Calculated properties

We ran r²SCAN+rVV10 on r²SCAN geometries on an interstitial Sn atom in fluorinated silicate glass (SiOF) containing 7% F (cell average, taking the minimum-energy configuration from each cell) (remark: not checked against measurements; the glass is a bond-switching model) and found that its E(2+/1+) - E_VBM is 2.29 eV and its E(1+/0) - E_VBM is 3.83 eV.
When the reaction tmeda* + O* → CH3N(CH3)CH2CHN(CH3)CH3* + OH* on Co(0001) (tmeda: tetramethylethylenediamine) is calculated with harmonic transition-state theory on rev-vdW-DF2 (remark: this method missed its lab check on barriers; a lower path, on which other bonds change too, may exist), the log10 of the forward rate constant in site⁻¹ s⁻¹ at 200 °C and unit coverages is -0.7, the log10 of the forward rate constant in site⁻¹ s⁻¹ at 300 °C and unit coverages is 1.7, the log10 of the forward rate constant in site⁻¹ s⁻¹ at 400 °C and unit coverages is 3.3 and the 300 °C reverse rate constant per site at unit coverages, log10(k/s⁻¹) is 1.5.
We ran r2SCAN on monoclinic (P21/c) ZrO2 with Lu on 6.25% of the cation sites and compensating vacancies on 1.56% of the O sites (stress-free, one quasi-random Zr30Lu2O63 cell) (remark: not checked against measurements) and found that its mean optical dielectric constant is 4.78.
When a (110)-oriented TiO2/SnO2 superlattice in the rutile structure (repeating sequence of 2 then 1 cation planes, unstressed cell) is calculated with LDA (remark: not checked against measurements; the rutile cell can't hold a distortion that may lower it), the total energy referenced to 0.667 rutile-phase TiO2 plus 0.333 rutile-phase SnO2 is 102.4 meV per formula unit.
When cubic cobalt disilicide (CoSi2) in Fm-3m (fluorite-type structure, under a constant hydrostatic pressure of 4 GPa, in shear on (001) along [110], other stresses relaxed, stress and strain counted from the hydrostatic state) is calculated with r2SCAN (remark: the structure may change to another form before the highest stress; past the first instability in r2SCAN), the minimum phonon frequency over q-points commensurate with a small supercell at a shear strain of 14.9% (excluding acoustic modes at Γ, imaginary given as negative) is -2.06 THz, the minimum phonon frequency over q-points commensurate with a small supercell at a shear strain of 17.5% (excluding acoustic modes at Γ, imaginary given as negative) is -2.42 THz and the minimum phonon frequency over q-points commensurate with a small supercell at a shear strain of 35% (excluding acoustic modes at Γ, imaginary given as negative) is -4.78 THz.
When interstitial Cu in low quartz (silicon dioxide) (most favourable atomic arrangement for each defect charge) is calculated with HSE06 (remark: not checked against measurements), the E(2+/1+) - E_VBM is 1.35 eV.
When a Ga atom (with a share of the trapped electrons; neighbours O at 1.82, 1.91 and 1.92 Å; nearest metal Zn at 2.34 Å; 4.51 Å from the defect) at interstitial H (charge -1; as a hydroxyl; nearest metals Ga at 2.4 Å, Zn at 2.5 Å, Ga at 2.5 Å, Zn at 2.7 Å and Zn at 2.8 Å) in InGaZnO4 quenched into the amorphous state at 3 K ps⁻¹ is calculated with r2SCAN (remark: not checked against measurements; a learned potential made the glass; it may ionize in a larger cell; metals trap two of the electrons, and in HSE06 such forms are almost never as stable as charge +1; includes a lasting rearrangement of the glass; without the cell's charged background, about 0.2 eV higher per unit of positive charge; with the core hole its sign may differ), the Ga 1s binding energy shift in the initial-state approximation, relative to the Ga mean in the pristine film is -0.63 eV and the change in the atom's initial-state Ga 1s binding energy on introducing the defect is -0.59 eV.
We ran ωB97M-V//ωB97X-D3(BJ) on the gas-phase dissociative electron attachment e⁻ + PhCOOH → C7H5O2 (SMILES [O]C(=O)c1ccccc1) + H⁻ (parent molecule: benzoic acid) (remark: not checked against measurements) and found that its thermodynamic energy threshold E_thr at 0 K is 3.93 eV.
When P63mc GaN containing 1.2×10²¹ cm⁻³ of Sn_Ga substitutional defects (2.78% of Ga sites) (regularly spaced neutral dopants, constrained to the pristine r2SCAN cell, no SO coupling) is calculated with r2SCAN (remark: not checked against measurements), the ratio of doped to pristine band group velocity at the Fermi level, with supercell folding corrected for is 0.93, the retained spectral weight (unfolded band, Fermi surface) is 79 %, the Sn contribution to the band at the Fermi level is 8.2 % and the percentage contribution of the replaced atom to the undoped band at the Fermi level is 1.0 %.
When the recoil ejection of SiH from the surface of initially bare Si(100), with buckled dimers (p(2×2)), then modified (added H: 5.1 per nm²) (kick along the outward normal to the group SiH as a whole, which has 3 Si-Si bonds to the surface and whose Si lies 1.39 Å below the highest atom, 1.18 nm² cell at 0 K, one trajectory after a recoil of 9.696 eV) is calculated with r²SCAN molecular dynamics, the net spin moment inside the atomic spheres of the SiH at 75.12 fs is 0.20 Bohr magnetons, the net spin moment inside the atomic spheres of the SiH at 93.74 fs is 0.22 Bohr magnetons and the net spin moment inside the atomic spheres of the SiH at 115.68 fs is 0.22 Bohr magnetons.
We ran PBE0-D3(BJ) on the gas-phase reaction Ti(C5Me5)(OtBu)3 → Ti(C5Me5)(OtBu)2 + OtBu and found that its Ti-L bond length in the reactant (L = leaving ligand, bound through O) is 1.810 angstrom, its total Wiberg-Mayer bond index to the leaving ligand is 0.95, its relaxed bond force constant k_relaxed for the bond that dissociates is 290 N/m, its Bader charge of the leaving ligand in the reactant is -0.59 e and its vertical electronic dissociation energy (unrelaxed fragments) is 431 kJ/mol.
We ran r²SCAN + spin-orbit coupling + Boltzmann transport with a constant relaxation time on tetragonal Li4RhH5 in I4/mmm (at the r2SCAN equilibrium geometry) (remark: the same calculation in r2SCAN missed its lab check on Hall coefficients for a constant mean free path) and found that its ordinary RH (B ∥ a, B → 0, 295 K) is -0.559 ×10⁻¹⁰ m³/C, its ordinary weak-field Hall coefficient at 295 K with the field along the c axis (negative for electron-like carriers) is -5.36 ×10⁻¹⁰ m³/C and its direction-averaged ordinary low-field Hall coefficient RH at 295 K (negative for electrons) is -2.16 ×10⁻¹⁰ m³/C.